Computed values

With RPBE//rev-vdW-DF2, we obtain for C2H5-covered Al/Ru-terminated RuAl(110) (surface cell area 1.01 nm²) (remark: not checked against measurements; a forced packing, past saturation) a mean energy of formation per adsorbate from CH4(g) and H2(g) at 9.9 per nm² of 3.12 eV. With r²SCAN, we obtain for an In atom (bonded to 6 O; 3.54 Å from the defect) at an O vacancy with two H 4.3 Å away (charge 0; as two H on metals; the missing O was bonded to 4 In; the metals nearest to the vacant site are In at 2.2 Å, In at 2.7 Å, In at 2.7 Å, In at 2.9 Å and Zn at 3.0 Å) in amorphous In-Zn-O with In:Zn = 1:2 (remark: such values missed their lab check, which had only other elements; a learned potential made the glass; includes a lasting rearrangement of the glass) a ¹¹⁵In C_Q of -124 MHz and an asymmetry parameter η of the electric field gradient tensor of 0.81. With transition-state theory on HSE06-D3(BJ)//r²SCAN+rVV10 with a ωB97M-V cluster correction, we obtain for the etch step (*N)2(*NH)Si(OH) + HF(g) + NH3(g) → (*N)(*NH)SiF(OH) + *NH + NH3(g) (HF breaking the Si-N back bond (to *N), with NH3 as the proton's relay) on OH/NH-terminated β-Si3N4(0001) (6.0 OH/nm², 6.0 NH/nm²) (1.50 nm² surface cell) (remark: r2SCAN+rVV10 missed its lab check on barriers; a higher saddle may lie on the way; a proton is already shared or passed in the adsorbed state; the saddle covers only a later part of the step; the surface is metastable, as it has a lower form) a log10(k/s⁻¹) for barrier crossing from the adsorbed state at 25 °C of -11.2, a log10(k/s⁻¹) for barrier crossing from the adsorbed state at 250 °C of -0.5 and a log10(k/s⁻¹) for barrier crossing from the adsorbed state at 600 °C of 5.3. With HSE06 ΔSCF, we obtain for a Hf atom (bonded to 4 O at 2.07 to 2.12 Å and 3 N at 2.42 to 2.61 Å; 2.6 Å from the defect's centre; 0.8 Å into the amorphous HfO2 from the interface at the N face (000-1) of GaN) at an N dangling bond (backed by three Ga) (charge -1; 0.9 Å into the GaN from the interface at the N face (000-1) of GaN) in a stack of HfO2 on (0001) GaN (remark: atoms' shifts narrowly missed their lab check; one small model of the interface; the frozen core made Hf's shifts 21% too large in test molecules) a XPS binding-energy shift of Hf 4f from the same atom's defect-free value of -0.20 eV. With DFT-LDA, we obtain for BaZrO3 (perovskite, 8 f.u. cell, 1 Ga in place of Zr, 1 F in place of O) (lowest-energy configuration found, zero stress, space group P1, pseudocubic axes a ≤ b ≤ c, single-domain response at 0 K and constant strain) (remark: not checked against measurements; functionals disagree on whether it's polar; the cell is polar, so this may be a frozen ferroelectric's response; its symmetry isn't settled) a c-axis large-signal dielectric constant κ for a ±1 MV/cm field swing of 44.9, a change in c-axis polarization on applying 1 MV/cm along c with the stiffer polarity of 3.86 μC cm⁻², a stored energy density at 1 MV/cm along c (stiffer field polarity) of 1.91 J/cm³, a dielectric polarization induced by a c-axis bias of 1 MV/cm of the softer polarity of 3.92 μC cm⁻² and a c-axis energy storage density (ESD) at 1 MV/cm for the softer polarity of 1.96 J/cm³. With ωB97M-V/SMD//B3LYP-D4, we obtain for the oxidation of the Si-Si bond in the silicon cluster model SiH(OH)2-SiH3 by aqueous H2O2/NH3 (3 more explicit waters, c(etchant) = 1 mol/L, etchant preassembled, oxidation in multiple steps) (remark: this method missed its lab check) an activation free energy at 25 °C (largest rise from the reactants or any earlier minimum) of 46.1 kJ/mol and a log10 k (Eyring, per bond, k in s⁻¹, 25 °C, 1 M preassociated etchant) of 4.7. With r²SCAN, we obtain for bulk InAs (F-43m) in which 1.56% of the arsenic sites are occupied by phosphorus (impurity density 2.8×10²⁰ cm⁻³) (neutral dopant repeated periodically, cell clamped at the dopant-free r2SCAN+rVV10 lattice, SO coupling ignored) (remark: not checked against measurements) a v_doped/v_undoped (conduction band velocity, supercell folding corrected, at the filling level for one electron per dopant) of 1, an unfolded conduction-band spectral weight at the Fermi level expected for one electron per dopant of 100 %, a P character of the CB (at E_F for 1 e⁻ per dopant) of 0.8 % and a host CB weight on the substitution site before doping (at E_F for one electron per dopant) of 0.6 %. With ωB97M-V/SMD//B3LYP-D4 with no outer waters, we obtain for aqueous [Cu(C6H4N3)2]⁻ (linear, singlet, ligand bound by 2 ring N; ligand, in any protonation state: benzotriazole) a Wiberg bond index (WBI) for Cu–N(ligand ring) of 0.29.